Computed values

Q: What does DFT-PBEsol give for ZrTi₃NbN₅ in I4mm, no. 107 ((001)-plane biaxial strain: -1.2%)?
A: The density of states within about 0.2 eV of the Fermi level is 0.355 states/eV per atom and the mean in-plane stress, positive in tension is -9.266 GPa.

Q: What does DFT-HSE06 give for LaBi₂AlO₆ in Pmn2₁, no. 31?
A: The computed smallest direct gap is 3.184 eV.